According to PBE, AgCuAl (P3m1) (on the lattice of PtCuAl) has a density of states within about 0.2 eV of the Fermi level of 0.297 states/eV per atom and a mean Fermi velocity of 9.017 10⁵ m/s.
According to LDA, Ni3Pb2Se2 (R-3m) (on the lattice of Ni3Pb2S2) has a density of states within about 0.2 eV of the Fermi level of 0.603 states/eV per atom.
At the r2SCAN level, rock salt ZrC (Fm-3m) (at 4 GPa) shows a density of states within about 0.2 eV of the Fermi level of 0.134 states/eV per atom, a Drude plasma energy (mean over directions) of 3.215 eV and a resistivity times mean free path, ρλ (mean over directions) of 32.96 10⁻¹⁶ Ω m².
At the PBE level, NiPtAl (I4mm) shows a density of states within about 0.2 eV of the Fermi level of 0.435 states/eV per atom and a mean Fermi velocity of 5.226 10⁵ m/s.